First-principles data

compound  case  functional  remark  result
gaseous SnMe3(OAc)  name: (acetato)trimethyltin  ωB97M-V//ωB97X-D3(BJ)  the ion is at best metastable  proportion of Sn 5p character in the extra electron's orbital at the rearranged anion geometry 42 %; proportion of Sn 5s character in the extra electron's orbital at the rearranged anion geometry 21 %; proportion of C 2p character in the extra electron's orbital at the rearranged anion geometry 15 %; proportion of O 2p character in the extra electron's orbital at the rearranged anion geometry 10 %; proportion of H 1s character in the extra electron's orbital at the rearranged anion geometry 5 %; ⟨r²⟩^(1/2) of the extra electron's orbital in the rearranged anion 2.2 Å
gaseous Sn(O2CH)  name: (formato)tin  ωB97M-V//ωB97X-D3(BJ)  -  proportion of Sn 5p character in the extra electron's orbital at the rearranged anion geometry 97 %; ⟨r²⟩^(1/2) of the extra electron's orbital in the rearranged anion 2.1 Å